GGA-PBEsol gives EuOH (R-3m, #166) (biaxially strained by -4.5% in the (0001) plane, cell otherwise fixed) a nearest-neighbor distance averaged over all atoms of 2.221 Å, a smallest first-neighbour distance of oxygen of 2.188 Å and a distance from O to its farthest first-shell neighbor of 2.365 Å.
r²SCAN gives Sr2PdPtPb6 (Amm2) (on the lattice of Sr2PdPtSn6) a nearest-neighbor distance averaged over all atoms of 2.811 Å and a d<sub>avg</sub> (Pb site to first-shell neighbours) of 2.661 Å.
r²SCAN gives InZr<sub>2</sub>N MAX phase (biaxially strained by +1.5% in the (0001) plane, cell otherwise fixed) a nearest-neighbor distance averaged over all atoms of 2.506 Å, a smallest first-neighbour distance of nitrogen of 2.292 Å and a distance from N to its farthest first-shell neighbor of 2.292 Å.
r²SCAN gives MgP<sub>3</sub> (R-3m, #166) (keeping the AlP<sub>3</sub> lattice) a nearest-neighbor distance averaged over all atoms of 2.255 Å and a mean distance d<sub>avg</sub> of the 6 nearest atoms from the Mg site of 2.583 Å.
r²SCAN predicts that RhPt3Zn4 (P4/mmm) (+4.5% shear strain between [100] and [001]) has a nearest-neighbor distance averaged over all atoms of 2.559 Å, a smallest first-neighbour distance of zinc of 2.551 Å and a distance from Zn to its farthest first-shell neighbor of 3.087 Å.
r²SCAN predicts that ordered TaW₀.₅Mo₀.₅As₂ (Amm2, #38) (on the lattice of Ta2WMoP4) has a nearest-neighbor distance averaged over all atoms of 2.484 Å and a mean distance d<sub>avg</sub> of the 6 nearest atoms from the As site of 2.493 Å.
r²SCAN gives ZrMgNa<sub>2</sub>Se<sub>4</sub> (P2/m, #10) (biaxially strained by +1% in the (010) plane, cell otherwise fixed) a nearest-neighbor distance averaged over all atoms of 2.784 Å, a smallest first-neighbour distance of selenium of 2.700 Å and a distance from Se to its farthest first-shell neighbor of 3.063 Å.
r²SCAN predicts that CuAg<sub>2</sub>SbTe<sub>4</sub> (I-42m, #121) (uniaxial [100] strain of +2%, laterally clamped) has a nearest-neighbor distance averaged over all atoms of 2.674 Å, a smallest first-neighbour distance of copper of 2.597 Å and a distance from Cu to its farthest first-shell neighbor of 2.597 Å.
r²SCAN predicts that PtRh2Cd (Cmmm) (on the lattice of PtRh2Zn) has a nearest-neighbor distance averaged over all atoms of 2.694 Å and a mean distance d<sub>avg</sub> of the 12 nearest atoms from the Cd site of 2.709 Å.
r²SCAN gives Zr<sub>2</sub>S (P-3m1, #164) (remark: doubtful: two programs disagree under PBEsol) a nearest-neighbor distance averaged over all atoms of 2.587 Å, a lattice constant c of 5.661 Å and a mean distance d<sub>avg</sub> of the 3 nearest atoms from the Zr site of 2.587 Å.
HSE gives Sc<sub>2</sub>La<sub>4</sub>O<sub>9</sub> (P-3m1, #164) (keeping the La<sub>4</sub>Y<sub>2</sub>O<sub>9</sub> lattice) a nearest-neighbor distance averaged over all atoms of 2.300 Å and a mean distance d<sub>avg</sub> of the 4 nearest atoms from the Sc site of 2.191 Å.
r²SCAN gives Hf<sub>4</sub>N (Cmmm, #65) (keeping the Ti<sub>4</sub>N lattice) a nearest-neighbor distance averaged over all atoms of 2.086 Å and a d<sub>avg</sub> (Hf site to first-shell neighbours) of 2.100 Å.